| Crystal | Theory | Remark | Double donor level (+/2+) above Ev [eV] | Double donor level (+/2+) below Ec [eV] | Absolute (+2/+1) transition level (vacuum level = 0) [eV] | Donor level (0/+) above Ev [eV] | Donor level (0/+) below Ec [eV] | Absolute (+1/0) transition level (vacuum level = 0) [eV] |
|---|---|---|---|---|---|---|---|---|
| C_O in free-standing monolayer BiOCl | dielectric-dependent range-separated hybrid r²SCAN | one charge is never the lowest in HSE06 (negative U); such values missed their lab check | 3.19 | 1.74 | -5.62 | 2.82 | 2.11 | -5.98 |